Ag2Al2Se3S (C2), (110) surface, ending in Se over Al, from the bulk band edges; HSE06; ionization potential: 6.6 eV
K3NpO4(OH)2·2H2O (P21/c), (001) surface, ending in O2H over H, from the bulk band edges; r2SCAN; ionization potential: 5.9 eV
HfZrO4 (P-4m2), (102) surface, ending in half a plane of O over half a plane of O and Hf, from the bulk band edges; HSE06; ionization potential: 9.0 eV
CuAlGeSe4 (I-4), (110) surface, ending in half a plane of AlSe2 over Se, from the bulk band edges; r2SCAN; ionization potential: 6.2 eV
MgSO4 (Cmcm), (112) surface, ending in O over O and O, from the bulk band edges; HSE06; ionization potential: 9.5 eV
CoGaCr2O6 (R3), (11-20) slab, top layer O, then 2 O, from the bulk band edges; HSE06; ionization potential: 7.4 eV
BiZn2VO6 (P-1), (010) slab, top layer ZnO, then O, from the bulk band edges; r2SCAN; ionization potential: 6.7 eV
GaCrNbO6 (P42nm), (110) surface, ending in 3 O over Ga2Cr2Nb2O6, from the bulk band edges; r2SCAN; ionization potential: 6.4 eV
FeAlF5 (Immm), (010) slab, top layer F, then FeAlF3, from the bulk band edges; r²SCAN+U; ionization potential: 6.7 eV
Na2PdCl4 (P4/ncc), (100) slab, top layer Cl, then Na, from the bulk band edges; r2SCAN; ionization potential: 5.4 eV
Ba5V5O14 (P-3m1), (01-11) slab, top layer Ba, then Ba and O, from the bulk band edges; r2SCAN; ionization potential: 1.9 eV
Tl2PtCl6 (Fm-3m), (110) slab, top layer 2 Cl, then Tl2PtCl2, from the bulk band edges; r²SCAN+rVV10; ionization potential: 7.3 eV
ZnSiO3 (Ibam), (100) surface, ending in half a plane of Zn over 2 O, from the bulk band edges; r2SCAN; ionization potential: 6.8 eV
NaBS2 (R-3c), (11-20) surface, ending in Na2S over S, from the bulk band edges; r2SCAN; ionization potential: 4.7 eV
Ba2HfO4 (I4/mmm), (100) slab, top layer Ba2HfO4, then Ba2HfO4, from the bulk band edges; HSE06; ionization potential: 4.9 eV
InAlP2 (P-4m2), (112) surface, ending in P over InAl, from the bulk band edges; HSE06; ionization potential: 5.8 eV